First-principles data

Crystal  Symmetry  Case  Functional  Electron affinity [eV]
PtSnS4  P2/m, no. 10  (001) surface, S-terminated, with S and PtSn beneath, from the bulk band edges  HSE06 hybrid DFT  4.8